## CuNa$_{3}$O$_{12}$Ta$_{4}$ (R3, no. 146)
r²SCAN results
smallest cell that fits Si(001) within 2%: 59 Å²
strain at the best simple match to Si(001): 1.5 %